Compound	Symmetry	Theory	Remark	Highest phonon wavenumber at q = 0 (without LO–TO splitting) [cm⁻¹]
MgLaNi2Si2	P-3m1	PBEsol	without LO-TO splitting	358
Ba4Bi2S	C2/m	PBEsol	without LO-TO splitting	178
Y2HfN3	P-3m1	PBEsol	without LO-TO splitting	523
La2AgF8	C2/m	PBEsol	without LO-TO splitting	442
Hf3PtS8	P2/m	MACE-MPA-0+D3(BJ) (machine-learned potential)	without LO-TO splitting	335
CrRh4	I4/m	SevenNet-l3i5 (machine-learned potential)	without LO-TO splitting	217
Sr2SnI6	C2/m	rVV10	without LO-TO splitting	142
CaPdSeO6	P312	MACE-MPA-0 (machine-learned potential)	without LO-TO splitting	617
ZrSnSe4	Pmn2_1	rVV10	without LO-TO splitting	227
CaCu2Ge	P63/mmc	PBEsol	without LO-TO splitting	241
V4AgGaC2	P-6m2	PBEsol	without LO-TO splitting	731
Hf2ZnC	Cmcm	PBEsol	without LO-TO splitting	611